DFT results

- reaction H2O* + O* → 2 OH* on Si-terminated tetragonal MoSi2(112) precovered with 14.5 O per nm², surface cell area 1.24 nm²: rev-vdW-DF2 (remark: this method missed its lab check on clean surfaces' barriers; the surface itself rearranges; the layer rearranges into a lower form than its reference; the layer has a lower arrangement that the search missed; may include a further rebuilding of the surface) reverse reaction barrier with respect to separately adsorbed products 0.15 eV